{"compound": "ZrGeO₄", "space_group": "#47", "method": "SevenNet-0 (machine-learned potential)", "lowest zone-centre optic mode frequency (negative when imaginary) [cm^-1]": -59.16}